DFT results

ScGaAlN$_3$ (space group No. 156) was studied in r²SCAN+rVV10, where its harmonic mean of the directional hole effective masses equals 0.698 m_0.
Within PBE+D3(BJ), GeSiC$_2$ (space group No. 187) (under uniaxial strain of -3% in the [1-100] direction) is found to have a harmonic mean of the directional hole effective masses of 0.927 m_0, a strain energy of 17.34 meV/atom and a uniaxial stress (tension positive) of -12.32 GPa.
HfSiC$_2$ (space group No. 156) was studied in DFT (r2SCAN), where its harmonic mean of the directional hole effective masses equals 1.052 m_0.
B1 MgS was studied in DFT (PBEsol), where its harmonic mean of the directional hole effective masses equals 0.484 m_0, its polycrystalline shear modulus in the Voigt-Reuss-Hill approximation equals 54.96 GPa, its isotropic Young's modulus in the Voigt–Reuss–Hill (VRH) scheme equals 133.6 GPa, its C11 equals 153.1 GPa and its C12 equals 40.97 GPa.